Simulation summary

With HSE03, we obtain for L12 ZrRh3 (space group Pm-3m) (under biaxial strain of +3.6% in the (111) plane, other dimensions fixed) a lowest q = 0 optical phonon frequency ν_opt (minus sign if imaginary) of 127.9 1/cm.

Calculations on Sc4Al3GaO12 (space group P-1) with GGA-PBEsol yield a lowest q = 0 optical phonon frequency ν_opt (minus sign if imaginary) of 127.7 1/cm, a direction-averaged optical dielectric constant of 4.560 and an isotropically averaged refractive index n(λ → ∞) of 2.135.

With SevenNet-0 (machine-learned potential), we obtain for ScZrS (space group P4/nmm) a lowest q = 0 optical phonon frequency ν_opt (minus sign if imaginary) of 66.15 1/cm.

With HSE06+D3(BJ), we obtain for Hf2S3Te (space group P3m1) a lowest q = 0 optical phonon frequency ν_opt (minus sign if imaginary) of 27.63 1/cm.

With GGA-PBEsol, we obtain for Y2Ir2In (space group Immm) ((100)-plane biaxial strain: -1.5%) a lowest q = 0 optical phonon frequency ν_opt (minus sign if imaginary) of 78.09 1/cm.

Calculations on rhombohedral Ni3C with GGA-PBEsol yield a lowest q = 0 optical phonon frequency ν_opt (minus sign if imaginary) of 137.9 1/cm.

Calculations on PdPt5Cu2 (space group I4/mmm) with EAM (force field) yield a lowest q = 0 optical phonon frequency ν_opt (minus sign if imaginary) of 68.62 1/cm.

Calculations on ZnAlGaSe3Te (space group P1) with GGA-PBEsol yield a lowest q = 0 optical phonon frequency ν_opt (minus sign if imaginary) of 70.28 1/cm, a direction-averaged optical dielectric constant of 7.923 and an isotropically averaged refractive index n(λ → ∞) of 2.815.

With EAM (force field), we obtain for 4H hexagonal Ag (+2.4% axial strain in the [11-20] direction) a lowest q = 0 optical phonon frequency ν_opt (minus sign if imaginary) of 53.10 1/cm.

With r²SCAN, we obtain for ZnCdSe2 (space group Cm) (at a pressure of 1 GPa) a lowest q = 0 optical phonon frequency ν_opt (minus sign if imaginary) of 35.40 1/cm, a direction-averaged optical dielectric constant of 6.505 and an isotropically averaged refractive index n(λ → ∞) of 2.550.

With GGA-PBEsol, we obtain for GaSb2BAs4 (space group P3m1) (lattice parameters set to GaAl2BAs4 values) a lowest q = 0 optical phonon frequency ν_opt (minus sign if imaginary) of -63.15 1/cm.

With r²SCAN, we obtain for Co2IrSi3 (space group P4/mmm) (lattice parameters set to Ru2IrSi3 values) a lowest q = 0 optical phonon frequency ν_opt (minus sign if imaginary) of 65.40 1/cm.